DFT results

According to r2SCAN, CoSi₂ (Fm-3m, cubic) (fluorite-type structure, under a constant hydrostatic tension of 2 GPa, in tension along [100], other stresses relaxed, stress and strain counted from the hydrostatic state) (remark: run without spin, though a magnetic state lies lower at the highest stress; past the first instability in r2SCAN) has a ΔV/V_0 at 30% tensile strain of 10.9 %, a ΔV/V_0 at 32.5% tensile strain of 12.4 %, a ΔV/V_0 at 35% tensile strain of 13.8 %, a ΔV/V_0 at 37.5% tensile strain of 15.3 %, a ΔV/V_0 at 40% tensile strain of 16.9 % and a ΔV/V_0 at 42.5% tensile strain of 18.2 %.

At the r2SCAN level, Al₂O₃ (R-3c, rhombohedral) (corundum-type structure, in biaxial tension in (10-10), equal strains in the plane, free along its normal) (remark: past the first instability in r2SCAN) shows a relative volume change at 9.4% biaxial strain of 14.8 %, a relative volume change at 9.8% biaxial strain of 15.4 %, a relative volume change at 10% biaxial strain of 15.8 %, a relative volume change at 10.2% biaxial strain of 16.2 %, a relative volume change at 10.5% biaxial strain of 16.8 % and a relative volume change at 11% biaxial strain of 18.0 %.

According to r2SCAN, BN (F-43m, cubic) (in tension along [100], other stresses relaxed) (remark: past the first instability in r2SCAN) has a ΔV/V_0 at 42.5% tensile strain of 46.1 %, a ΔV/V_0 at 45% tensile strain of 49.9 %, a ΔV/V_0 at 47.5% tensile strain of 53.9 %, a ΔV/V_0 at 50% tensile strain of 57.9 % and a ΔV/V_0 at 52.5% tensile strain of 62.0 %.

At the r2SCAN level, NiSi (Pnma, orthorhombic) (MnP-type structure, axes b < a < c, in shear on (001) along [010], other stresses relaxed) shows a ΔV/V_0 at shear strain γ = 10.9% of 1.3 %, a ΔV/V_0 at shear strain γ = 11.4% of 1.4 %, a ΔV/V_0 at shear strain γ = 12.2% of 1.7 % and a ΔV/V_0 at shear strain γ = 14% of 1.8 %.

At the r2SCAN level, HfO₂ (P2₁/c, monoclinic) (baddeleyite structure, axes a < b < c, β = 100°, in biaxial tension in (100), equal strains in the plane, free along its normal) shows a relative volume change at 0.8% biaxial strain of 1.0 %, a relative volume change at 2% biaxial strain of 2.5 %, a relative volume change at 3% biaxial strain of 3.7 %, a relative volume change at 4% biaxial strain of 5.1 %, a relative volume change at 4.8% biaxial strain of 6.3 % and a relative volume change at 5% biaxial strain of 6.6 %.

At the r2SCAN level, TaN (P-6m2, hexagonal) (WC-type structure, in compression along [10-10], other stresses relaxed) shows a relative volume change at 12% compressive strain of -6.3 %, a relative volume change at 14% compressive strain of -7.0 %, a relative volume change at 16% compressive strain of -7.4 %, a relative volume change at 16.6% compressive strain of -7.5 %, a relative volume change at 18% compressive strain of -7.4 % and a relative volume change at 20% compressive strain of -3.4 %.

According to r2SCAN, InP (F-43m, cubic) (in shear on (111) along [1-10], other stresses relaxed) has a ΔV/V_0 at shear strain γ = 1.4% of 0.0 %, a ΔV/V_0 at shear strain γ = 3.5% of -0.1 %, a ΔV/V_0 at shear strain γ = 7% of -0.2 %, a ΔV/V_0 at shear strain γ = 10.5% of -0.3 %, a ΔV/V_0 at shear strain γ = 14% of -0.6 % and a ΔV/V_0 at shear strain γ = 17.5% of -1.0 %.

At the r2SCAN level, an ordered alloy with Bi on 1 of 16 Si sites in Si (Fd-3m) (neutral Si15Bi cell of symmetry F-43m, in shear on (111) along [11-2], other stresses relaxed) shows a ΔV/V_0 at shear strain γ = 42% of -6.1 %, a ΔV/V_0 at shear strain γ = 44% of -6.7 %, a ΔV/V_0 at shear strain γ = 45.5% of -7.2 %, a ΔV/V_0 at shear strain γ = 46.4% of -7.5 %, a ΔV/V_0 at shear strain γ = 47.2% of -7.8 % and a ΔV/V_0 at shear strain γ = 49% of -8.5 %.

According to r2SCAN, Ru (Fm-3m, cubic) (in tension along [111], other stresses relaxed) (remark: past the first instability in r2SCAN) has a ΔV/V_0 at 20% tensile strain of 13.7 %, a ΔV/V_0 at 22.5% tensile strain of 15.4 % and a ΔV/V_0 at 25% tensile strain of 16.9 %.

According to r2SCAN, La2O3 (P-3m1) (A-type structure, in shear on (11-20) along [0001], other stresses relaxed) (remark: the indices depend on the axes' setting, which may be turned 180° about c from the usual one) has a ΔV/V_0 at shear strain γ = 38.5% of 8.7 %.

According to r2SCAN, SiO2 (P3121) (α-quartz structure, in compression along [2-1-10], other stresses relaxed) has a relative volume change at 12% compressive strain of -9.0 %, a relative volume change at 14% compressive strain of -10.4 %, a relative volume change at 16% compressive strain of -11.8 %, a relative volume change at 18% compressive strain of -13.2 %, a relative volume change at 19% compressive strain of -13.8 % and a relative volume change at 20% compressive strain of -14.3 %.

According to r2SCAN, an ordered alloy with Zn on 1 of 8 Ga sites in GaAs (F-43m) (neutral Ga7ZnAs8 cell of symmetry F-43m, in tension along [111], other stresses relaxed) has a ΔV/V_0 at 15% tensile strain of 10.4 %, a ΔV/V_0 at 16.5% tensile strain of 11.9 %, a ΔV/V_0 at 17.5% tensile strain of 12.8 %, a ΔV/V_0 at 18.8% tensile strain of 14.1 % and a ΔV/V_0 at 20% tensile strain of 15.6 %.

At the r2SCAN level, an ordered alloy with Fe substituting for 1 of 8 Al atoms in AlN (P6₃mc, hexagonal) (wurtzite structure, neutral Al7FeN8 cell of symmetry P3m1, in tension along [0001], other stresses relaxed) shows a ΔV/V_0 at 1% tensile strain of 0.6 %, a ΔV/V_0 at 2.5% tensile strain of 1.5 %, a ΔV/V_0 at 5% tensile strain of 3.1 %, a ΔV/V_0 at 7.5% tensile strain of 4.9 %, a ΔV/V_0 at 10% tensile strain of 6.9 % and a ΔV/V_0 at 12.5% tensile strain of 9.0 %.

At the r2SCAN level, BaTiO₃ (P4mm, tetragonal) (tetragonal perovskite structure, in shear on (010) along [100], other stresses relaxed) (remark: in r2SCAN the structure is unstable, or nearly so, even before it's strained; past the peak, where the crystal may have given way) shows a ΔV/V_0 at shear strain γ = 23.2% of 11.6 %.

At the r2SCAN level, Cu (Fm-3m, cubic) (under a constant hydrostatic tension of 2 GPa, in tension along [111], other stresses relaxed, stress and strain counted from the hydrostatic state) (remark: past the first instability in r2SCAN) shows a ΔV/V_0 at 22.5% tensile strain of 15.4 %, a ΔV/V_0 at 25% tensile strain of 17.4 % and a ΔV/V_0 at 27.5% tensile strain of 19.3 %.

According to r2SCAN, Ta (Im-3m) (in shear on (112) along [11-1], other stresses relaxed) has a ΔV/V_0 at shear strain γ = 1.4% of 0.0 %, a ΔV/V_0 at shear strain γ = 3.5% of 0.0 %, a ΔV/V_0 at shear strain γ = 7% of 0.1 %, a ΔV/V_0 at shear strain γ = 8.8% of 0.2 %, a ΔV/V_0 at shear strain γ = 9.6% of 0.3 % and a ΔV/V_0 at shear strain γ = 10.5% of 0.3 %.

At the r2SCAN level, LiTaO₃ (R3c, rhombohedral) (LiNbO3-type structure, in shear on (01-12) along [0-111], other stresses relaxed) shows a ΔV/V_0 at shear strain γ = 19.2% of 2.2 % and a ΔV/V_0 at shear strain γ = 21% of 7.0 %.

At the r2SCAN level, SrTiO₃ (Pm-3m, cubic) (cubic perovskite structure, in tension along [111], other stresses relaxed) (remark: in r2SCAN the structure is unstable, or nearly so, even before it's strained; run without spin, though a magnetic state lies lower at the highest stress) shows a ΔV/V_0 at 45% tensile strain of 30.1 %, a ΔV/V_0 at 47.5% tensile strain of 32.0 %, a ΔV/V_0 at 50% tensile strain of 33.6 %, a ΔV/V_0 at 52.5% tensile strain of 35.4 % and a ΔV/V_0 at 55% tensile strain of 37.1 %.

At the r2SCAN level, WSi2 (I4/mmm) (C11b structure, under a constant hydrostatic pressure of 4 GPa, in shear on (110) along [1-11], other stresses relaxed, stress and strain counted from the hydrostatic state) shows a ΔV/V_0 at shear strain γ = 21% of 2.5 %, a ΔV/V_0 at shear strain γ = 24.5% of 3.3 % and a ΔV/V_0 at shear strain γ = 28% of 4.2 %.

At the r2SCAN level, an ordered alloy with Sc substituting for 1 of 6 Ga atoms in GaN (P6₃mc, hexagonal) (wurtzite structure, neutral Ga5ScN6 cell of symmetry P31m, in tension along [0001], other stresses relaxed) shows a ΔV/V_0 at 1% tensile strain of 0.5 %, a ΔV/V_0 at 2.5% tensile strain of 1.3 %, a ΔV/V_0 at 5% tensile strain of 2.7 %, a ΔV/V_0 at 7.5% tensile strain of 4.3 %, a ΔV/V_0 at 10% tensile strain of 6.0 % and a ΔV/V_0 at 12.5% tensile strain of 8.0 %.

According to r2SCAN, an ordered alloy with Si substituting for 1 of 8 Ge atoms in Ge (Fd-3m, cubic) (neutral Ge7Si cell of symmetry P-43m, in shear on (111) along [11-2], other stresses relaxed) has a ΔV/V_0 at shear strain γ = 21% of -0.7 %, a ΔV/V_0 at shear strain γ = 24.5% of -1.2 %, a ΔV/V_0 at shear strain γ = 28% of -1.9 %, a ΔV/V_0 at shear strain γ = 29.8% of -2.1 %, a ΔV/V_0 at shear strain γ = 31.5% of -2.3 % and a ΔV/V_0 at shear strain γ = 33.2% of -2.6 %.

At the r2SCAN level, LiNbO₃ (R3c, rhombohedral) (LiNbO3-type structure, in compression along [10-10], other stresses relaxed) shows a relative volume change at 12% compressive strain of -6.5 %, a relative volume change at 14% compressive strain of -7.7 % and a relative volume change at 16% compressive strain of -8.9 %.

At the r2SCAN level, W (Im-3m) (in tension along [110], other stresses relaxed) shows a ΔV/V_0 at 15% tensile strain of 7.9 %, a ΔV/V_0 at 17.5% tensile strain of 9.6 % and a ΔV/V_0 at 20% tensile strain of 11.3 %.

According to r2SCAN, MoSi2 (I4/mmm) (C11b structure, in shear on (001) along [110], other stresses relaxed) has a ΔV/V_0 at shear strain γ = 1.4% of 0.0 %, a ΔV/V_0 at shear strain γ = 3.5% of 0.1 %, a ΔV/V_0 at shear strain γ = 7% of 0.4 %, a ΔV/V_0 at shear strain γ = 10.5% of 0.8 %, a ΔV/V_0 at shear strain γ = 14% of 1.5 % and a ΔV/V_0 at shear strain γ = 17.5% of 2.3 %.